First-principles data

Cs2LuGaO4 (Cmc21) by r2SCANh → calculated energy band gap 4.42 eV
MgCo2MnO6 (No. 146) by r2SCAN+U → calculated energy band gap 1.75 eV
WOF2 (No. 140) by r2SCAN+U → calculated energy band gap 0.00 eV
CaLa4O6 (C2/m) by r2SCAN → calculated energy band gap 0.00 eV